trigonal ordered W<sub>0.5</sub>Mo<sub>0.5</sub>Al<sub>5</sub> (space group P312), Sn dopant on an Al site (Sn<sub>Al</sub>) (site 3 of 5), 1/30 substitution by LDA => substitution energy 0.96 eV